{"formula": "monoclinic arsenic(III) selenide", "case": "Na_As, 4e position, CN = 3 (Se), average neighbour distance 2.42 Å", "xc": "HSE06", "nearest-neighbor Na-Se distance (charge state +2) [Å]": 2.86, "off-centre displacement of the Na atom at charge +2 [Å]": 1.51, "nearest-neighbor Na-Se distance (charge state 0) [Å]": 2.98, "off-centre displacement of the Na atom at charge 0 [Å]": 1.22, "nearest-neighbor Na-Se distance (charge state -2) [Å]": 2.85, "off-centre displacement of the Na atom at charge -2 [Å]": 0.49}